Calculated properties

DD-PBE0 on HSE06 geometries run on wurtzite gallium nitride, complex of a B substitutional on Ga and a Zn substitutional on Ga, charge 0, spin 1/2, about C1 symmetry, nucleus: Ga with 4 N at 1.92 to 1.94 Å, 1.93 Å from the atom with the most spin (remark: the isotropic part lacks core polarization) finished: isotropic ⁶⁹Ga hyperfine coupling a = -101 MHz, axial ⁶⁹Ga hyperfine coupling b (A∥ = a + 2b) = -1.15 MHz
PBEsol on HSE06 geometries run on wurtzite aluminum nitride, complex of a B substitutional on Al and a N self-interstitial, charge 0, spin 1/2, about Cs symmetry, nucleus: Al with 4 N at 1.88 to 1.91 Å, 4.21 Å from the atom with the most spin, mean of 2 alike (remark: the isotropic part lacks core polarization) finished: isotropic ²⁷Al hyperfine coupling a = 7.01 MHz, axial ²⁷Al hyperfine coupling b (A∥ = a + 2b) = 0.73 MHz
harmonic transition-state theory on RPBE//rev-vdW-DF2 run on reaction MoH2Cp2* + O* → MoH2(Cp)* + cyclo[CH(O)CHCHCHCH]* on Mo(321) (remark: the path's real top is probably higher; only an estimate, as no saddle converged) finished: log10 of the backward rate constant in s⁻¹ (300 °C, per site at unit coverages) = -3.4
r2SCAN+rVV10 run on rock salt-type GaN:Be,Si (16.7% Be, 16.7% Si, relative to all cations), unstressed, disorder represented by a single Ga32Be8Si8N48 quasirandom cell finished: effective coordination number of Ga = 5.6, mean bond length of Ga = 2.075 Å, effective coordination number of Si = 5.5, mean bond length of Si = 1.913 Å, effective coordination number of Be = 3.0, mean bond length of Be = 1.704 Å
HSE06 run on silicon-I, complex of substitutional Se and interstitial F, charge 0, spin 1/2, about Cs symmetry, nucleus: Si with 3 Si at 2.34 to 2.35 Å and 1 Se at 2.42 Å, with the most spin, mean of 2 alike (remark: probably depends on the cell's size; sensitive to the k-mesh; the isotropic part lacks core polarization) finished: isotropic ²⁹Si hyperfine coupling a = -6.08 MHz, axial ²⁹Si hyperfine coupling b (A∥ = a + 2b) = -6.47 MHz
PBEsol with a finer k-mesh on r2SCAN+rVV10 geometries run on a shorted capacitor of wurtzite Al0.67Sc0.33N (0001) between Ir-ended IrAl(001) electrodes, 8 cation planes thick, ordered alloy with zigzag chains of the rarer cation, CsCl-type IrAl strained to fit the film, abrupt single-domain model, polarized from bottom to top, with one N moved from the film's outermost layer into the electrode at the bottom interface, one per 83 Å², neutral cell (remark: not checked against measurements; the electrode is strained by up to 5.7%) finished: energy to move that N into the electrode = 3.17 eV
harmonic transition-state theory on optB88-vdW//rev-vdW-DF2 run on H transfer from HCOOH* to hfac* to form Hhfac* and HCOO* on the Rh(100) surface, Hhfac: hexafluoroacetylacetone (enol), hfac: hexafluoroacetylacetonate (remark: the same calculation in rev-vdW-DF2 missed its lab check on barriers) finished: log10 of the backward rate constant in s⁻¹ (300 °C, per site at unit coverages) = 8.4
ωB97M-V//r2SCAN+rVV10 run on 5-fold site on the GaF3(01-12) surface, reaction Ga* + THF(g) → Ga(THF)* at a top Ga atom (originally bonded to 5 F), periodic surface cell, 2.01 nm² in area (remark: not checked against measurements) finished: reaction energy of the ligand's uptake = -1.95 eV
r2SCAN+rVV10 run on hydroxylated α-cristobalite SiO2(101) (single silanols, 4.9 OH/nm²), band of the Mo-O stretch of O bonded to Mo (one mode per cell) at the reacting site before the step O-MoOCl3* + H2S → O-MoOCl2(SH)* + HCl (earlier: MoOCl4 binds at O-H and loses Cl as HCl), computational cell 1.6 nm² in area (remark: not checked against measurements) finished: infrared intensity (per cell, field normal to the surface) = 11 km/mol
r2SCAN ΔSCF on r2SCAN+rVV10 geometries run on bare TiN(100), N atom (bonded to 2 C and Ta; N-C 1.44 to 1.46 Å, N-Ta 2.05 Å) of intact adsorbed Ta(NMe2)5, coverage 0.86 per nm² (remark: not checked against measurements; the hole is probably overscreened in this small cell) finished: core-level N 1s binding-energy shift (relative to N bonded to 2 C and Ta in gaseous Ta(NMe2)5, a mean over 5 such atoms, after adding the adsorbate-free surface's work function) = -1.50 eV, final-state (screening) part of the N 1s shift (relative to N bonded to 2 C and Ta in gaseous Ta(NMe2)5, a mean over 5 such atoms, after adding the adsorbate-free surface's work function) = -1.98 eV
r2SCAN-D4//ωB97X-D3(BJ) run on bimolecular gas-phase exchange WHF5 + AlH3 → WH2F4 + AlH2F (remark: not checked against measurements) finished: reaction enthalpy at 298 K = -85.1 kJ/mol
harmonic transition-state theory on r2SCAN+rVV10//rev-vdW-DF2 run on reaction Cu(dmap)* → Cu(CH3N(CH3)CH2C(CH3)O)* + H* on Al/Cu-terminated θ-CuAl2(101), dmap: 1-dimethylamino-2-propoxide (remark: the same calculation in rev-vdW-DF2 missed its lab check on barriers; the barrier may be too low, as DFT didn't follow the whole path) finished: log10 of the forward rate constant in s⁻¹ (200 °C) = -3.8, log10 of the forward rate constant in s⁻¹ (300 °C) = -0.7, log10 of the forward rate constant in s⁻¹ (400 °C) = 1.5, log10 of the backward rate constant in s⁻¹ (300 °C, per site at unit coverages) = 5.6
r2SCAN+rVV10 on rev-vdW-DF2 geometries run on bare m-ZrO2(-111) surface, ordered monolayer of the phosphonic acid C6H6F9O3P (R-PO(OH)2 → RPO3H* + H*, R = 1H,1H,2H,2H-perfluorohexyl, H* on a surface anion), 3.38 × 10¹⁴ molecules/cm², 3 per cell (remark: this kind of calculation missed its lab check; such changes were mostly too negative) finished: change in work function on coating (the step in the vacuum level, with no band bending) = 0.54 eV
ωB97X-D3(BJ) run on the gas-phase protolysis SiCl2(NH2)2 + NH3 → SiCl(NH2)3 + HCl finished: activation entropy at 298 K and 1 bar (from separated reactants, singlet path) = -154.1 J/(mol K), zero-point contribution to the activation enthalpy (from separated reactants, singlet path) = -2.9 kJ/mol
TASK on r2SCAN+rVV10 geometries run on shorted PbZr0.5Ti0.5O3-based FeCAP (P4mm phase, (001) orientation) with Pt(001) electrodes, 16 cation planes thick, ending in (Zr,Ti)O2 below and PbO above, ordered alloy, fcc Pt strained to fit the film, abrupt single-domain model, polarized away from the top interface (remark: the same calculation in HSE06 missed its lab check) finished: electron barrier (interface that the polarization points away from) = 2.40 eV, electron barrier (interface that the polarization points toward) = 1.15 eV, hole barrier (interface that the polarization points away from) = 1.02 eV, hole barrier (interface that the polarization points toward) = 2.27 eV
r2SCAN+rVV10 run on polar orthorhombic (Pca21) ZrO2 with uncompensated vacancies on 3.12% of the O sites, (001) film at -2% biaxial strain, Zr32O62 cell, uniform polarization reversal through the tetragonal structure (remark: not checked against measurements) finished: switching barrier = 44.1 meV per formula unit, energy of the reversed state relative to the start, with the dopants left in place = 0.1 meV per formula unit, spontaneous polarization (half the charge switched along c) = 61.8 μC/cm²
HSE06 run on sinoite (disilicon dinitride oxide), C substitutional on N, net magnetization 0 μB (q = +1), 1 μB (q = 0) finished: mass-weighted displacement ΔQ between the charge states (+1/0) = 1.24 amu^½ Å, largest displacement of an atom between the charge states (+1/0) = 0.16 Å
LAK on r2SCAN geometries run on InSb (space group F-43m) doped with 4.5×10²⁰ cm⁻³ C occupying 3.12% of the Sb sublattice, without spin-orbit coupling, r2SCAN+rVV10 cell size and shape kept as before doping, periodically spaced neutral dopants (remark: the same calculation in HSE06 missed its lab check) finished: rise of the absorption edge = 0.133 eV, optical effective mass of the holes = 0.394 m_e, unscreened plasma energy = 1.26 eV
DD-RSH-CAM + a hydrogenic model with r2SCAN's band mass run on Ge4Se3S (P-1), Y on Ge's site, an ordered alloy, on the 2i site with 1 S + 2 Se neighbours at a mean 2.53 Å (remark: this method missed its lab check) finished: transition level above valence band (+1/0) = 1.40 eV, transition level below conduction band (+1/0) = 0.01 eV
transition-state theory on PBEsol run on single hydrogen atom on the (211) face of tungsten (remark: the same calculation in r2SCAN+rVV10 missed its lab check on barriers) finished: rate per path of hopping in the easiest direction (25 °C) = 5900 s⁻¹, rate per path of hopping in the easiest direction (100 °C) = 450000 s⁻¹, rate per path of hopping in the easiest direction (250 °C) = 6.7e+07 s⁻¹, rate per path of hopping in the easiest direction (400 °C) = 1.1e+09 s⁻¹
LC-ωPBE-D3(BJ)/SMD//B3LYP-D4 run on aqueous-phase H3PO4 attack that cleaves the In–O bond of the In-silicate model cluster In(OH)2(H2O)-OSi(OH)3, explicit solvation by 3 further H2O, 1 mol dm⁻³ etchant, mechanism in which the metal first coordinates the new ligand (remark: this method missed its lab check; the metal has fewer neighbors than in many solids, so may react far more easily than its film; the metal may hold too few waters; ωB97M-V's barriers on metals are below measured ones; forms with a further bridge, which can be much lower, were left out) finished: Gibbs energy barrier at 25 °C (largest rise from the reactants or any minimum reached first) = 50.8 kJ/mol, log10 of the Eyring rate per bond in s⁻¹ (25 °C, 1 mol/L of etchant) = 3.9
ωB97M-V with measured sublimation enthalpies run on the reaction 1/2 [CoCl2]2(g) + 2/3 SiH3CH3(g) → Co(s) + 2/3 SiCl3CH3(g) + H2(g) (remark: this method missed its lab check) finished: reaction enthalpy at 298 K = -2.06 eV
LDA run on wurtzite ZnO with In on 8.33% of the cation sites and compensating vacancies on 4.17% of the cation sites, stress-free, one quasi-random Zn42In4O48 cell (remark: not checked against measurements) finished: static permittivity perpendicular to c (at fixed strain) = 9.72, static permittivity along c (at fixed strain) = 12.97
r2SCAN ΔSCF on r2SCAN+rVV10 geometries run on GaAs(110), with one OH on each top Ga and one H on each top As, F atom (in F5W; bonded to W; F-W 1.87 Å) of the adsorbed product of the step O-H* + WF6 → O-WF5* + HF, coverage 0.74 per nm² (remark: not checked against measurements; the surface is metastable, as it has a lower form; the product may have lower forms; less sure, as electrons probably drifted into a level that the hole pulls down) finished: core-level F 1s binding-energy shift (relative to F bonded to W in gaseous WF6) = -3.68 eV, final-state (screening) part of the F 1s shift (relative to F bonded to W in gaseous WF6) = -1.60 eV
CCSD(T)//PBE0-D3(BJ) run on gas-phase reaction BMe2(O2CH) → BMe2 + O2CH (remark: not checked against measurements; a large T1 diagnostic; the program warned about an electronic state) finished: bond dissociation enthalpy at 298 K = 560.9 kJ/mol
HSE06 run on interstitial hydrogen near the 4H-SiC(0001)/Al2O3 interface, C-face (000-1) 4H-SiC/a-Al2O3 interface 2, 0.4 Å on the Al2O3 side, bonded to 1 C in the +1 state and to 1 C in the -1 state (remark: one site in one model; includes a wider rearrangement of the stack; this method missed its lab check; includes rebonding) finished: mass-weighted displacement ΔQ between the charge states (+1/-1) = 17.3 amu^½ Å
RPBE on r2SCAN geometries run on iridium monosilicide (#62), vacancy-mediated migration of Cr, substitutional on the Ir site, paired with an Ir vacancy, b < a < c setting (remark: not checked against measurements; activation energies built on it missed their lab check) finished: migration barrier (along [010]) = 2.82 eV, upper bound on the migration barrier (in all three dimensions) = 2.87 eV, top of the highest hop in which the guest moves (above the lowest guest-vacancy pair) = 2.87 eV
PBEsol run on Ru substituting for Ni at the Σ11 (113)[1-10] symmetric tilt grain boundary in fluorite NiSi2, one solute atom per 0.72 nm² (remark: not checked against measurements; the cut leaves faces that lie above the crystal's plain ones) finished: Rice-Wang change in the work of separation per solute atom (negative if embrittling) (solute at its most stable site on either fracture surface) = 0.89 eV
RPBE//r2SCAN+rVV10 run on 4H-SiC(000-1), with one H on each top C atom, after replacing 9.2 H per nm² by I, 0.98 nm² cell (remark: on the hexagonally stacked one of this polytype's two terraces; r2SCAN+rVV10 missed its lab check on level shifts; this coverage is unstable against its neighbours, or a lower structure was missed) finished: shift of the vacuum level from the unmodified surface (against the potential deep in the slab) = 1.10 eV
HSE06 on r2SCAN geometries run on GaAs (F-43m) with F on 3.12% of the As sites (6.9×10²⁰ cm⁻³), periodic neutral dopants on C2v sites, pristine r2SCAN cell, no SOC (remark: not checked against measurements; other states lie between the host-like edges) finished: calculated change in the band gap on doping (between the host-like band edges) = 0.195 eV, calculated gap between the doped cell's filled and empty bands (at the sampled k-points) = 1.345 eV
RPBE//rev-vdW-DF2 run on Si3H8(ads) → SiH3SiHSiH3(ads) + H(ads) on Si-terminated PtSi(011), axes b < a < c, at an Cl precoverage of 6.3 nm⁻², slab area 1.58 × 10⁻¹⁴ cm² per cell (remark: the surface itself rearranges; the reactant is unbound in this method, so this means little) finished: activation barrier from the adsorbed reactant = 1.76 eV
RPBE//rev-vdW-DF2 run on CH3CH(CH3)OH adsorbed on Ru(0001) with a precoverage of 9.8 CO nm⁻², slab area 1.02 × 10⁻¹⁴ cm² per cell (remark: the same calculation in rev-vdW-DF2 missed its lab check on clean surfaces) finished: adsorption energy (negative if bound) = 0.50 eV, change in adsorption energy from the clean surface (positive if weaker) = 0.52 eV